First-principles data

r2SCAN on r2SCAN+rVV10 geometries gives an F atom (bonded to B, and to Hf of the surface; one of 2 alike) of intact adsorbed BF3 on pristine monoclinic HfO2(-111) (coverage 0.76 per nm²) a Bader charge of F (ground state) of -0.82 e, a Bader charge of F (with the core hole, counting its charge) of -0.03 e, an adsorbate's gain of Bader electrons with the core hole (which overstates the charge transfer) of 0.17 and a range of the initial-state F 1s shifts over the like atoms (highest less lowest) of 0.13 eV.